Computed values

Within PBEsol on rescaled r2SCAN geometries, I trapped at a vacancy of Si in CoSi (P213) (remark: not checked against measurements; the small cell strains the interstitial, raising its energy) is found to have a log₁₀(N_vac/N_host) for a trapped I fraction of 0.5 at T = 100 °C of -116.2, a log₁₀(N_vac/N_host) for a trapped I fraction of 0.5 at T = 400 °C of -64.2 and a log₁₀(N_vac/N_host) for a trapped I fraction of 0.5 at T = 800 °C of -40.2.